* WTiO4 [#44]: PBE E_form -2.30 eV atom⁻¹
* gallium(III) antimonide [#156]: r²SCAN lattice parameter a 4.323 Å, cell parameter along the c axis 7.131 Å
* alpha-titanium(0001), film thickness 9.2 Å: PW91 work function 3.94 eV [experiment: work function = 4.45 eV (hcp, (0001) face)]
* Ti2AgIn [P4mm], (110) surface, 4.6 Å film: LDA calculated band gap 0.00 eV